Calculated properties

Compound  Space group  Case  Theory  Theoretical band gap [eV]  experimental value
monoclinic ordered TiSi₀.₅Ge₀.₅  C2/m  -3.6% biaxial strain in the (010) plane  DFT-PBEsol  0.00  -
tetragonal F4 Fe1 K1 Na1  I4mm  at 9 GPa  vdW-DF2  0.55  -
orthorhombic Ca1 O6 Sr1 Zr2  Cmmm  -  DFT-PBEsol  3.23  -
trigonal LaLuO₃ (lanthanum lutetium oxide)  P3m1  +1.5% uniaxial strain along [11-20]  DFT-PBEsol  4.14  unstrained LaLuO3 (perovskite, Pnma): optical gap 5.6 eV
cubic O6 Sn1 Sr2 Zr1  Fm3̄m  -  HSE06@PBE  5.96  -
WMoS2Te2  P3m1  +1.5% biaxial strain in the (0001) plane  rev-vdW-DF2  0.38  -
In4Se3S  R3m  at 4 GPa  LDA (VWN)  0.26  -
hexagonal Cd1 Pb1 S1 Se1  P6₃mc  -  hybrid DFT (HSE06)  1.82  -
rutile titania  P4₂/mnm  +1.5% biaxial strain in the (001) plane, other dimensions held  DFT (r2SCAN)  2.21  unstrained TiO2 (rutile, P42/mnm): band gap 3.0 eV (direct)
PbTiO4  Cmmm  +2.4% biaxial strain in the (001) plane  hybrid DFT (HSE06)  2.23  -
monoclinic ordered WS₁.₂₅Se₀.₇₅  Cm  Cm order with 45% unlike pairs  GFN1-xTB (tight binding)  1.59  -
trigonal ordered In₀.₅Al₀.₅N  P3m1  -  hybrid DFT (HSE06)  1.73  In0.5Al0.5N (alloy, wurtzite, P63mc): optical gap 2.56 eV (film, sputtered on sapphire, degenerate n-type 10^20-10^21 cm-3, Burstein-Moss shifted)